First-principles data

DD-PBE0 on HSE06 geometries predicts that Al on Ga's site next to Fe on Ga's site in β-Ga2O3 (space group C2/m) (charge 0, spin 5/2, on the Ga site with 6 O at a mean 2.00 Å and the Ga site with 6 O at a mean 2.00 Å, about C1 symmetry, nucleus: Al with 6 O at 1.89 to 2.00 Å, part of the defect, 3.03 Å from the atom with the most spin) has a ²⁷Al C_Q of 2.34 MHz and a net spin within the atom's Voronoi cell of 0.002 electrons.